Computed values

DFT (r2SCAN) gives a neutral Cu antisite on the Fe site in Al2CuFePt2Ti2 [No. 115] (32-site supercell, all Δμ = 0 relative to the elemental phases) a defect formation energy of 0.00 eV.
DFT-PBEsol predicts that FeH6MgRb2 [No. 164] has a lowest optical phonon at the zone centre (negative if imaginary) of 60.11 cm⁻¹.